First-principles data

HSE06@PBE gives the (1 1 0) facet of sinoite (Si₂N₂O) (9.4 Å thin film) a calculated lowest direct band-gap energy E_dir of 5.283 eV. DFT-PBEsol predicts that the InGaNAs (112̄0) surface [P3m1] (3.8 Å thin film) has a calculated lowest direct band-gap energy E_dir of 1.830 eV. HSE06@PBE gives a 2D slab of CaCdBr₄ [P2/m] (3 layers thick) a calculated lowest direct band-gap energy E_dir of 4.370 eV. DFT-PBEsol predicts that the SnSi₄C₃Ge₂ (112̄0) surface [P3m1] (3.5 Å thin film) has a calculated lowest direct band-gap energy E_dir of 0.809 eV.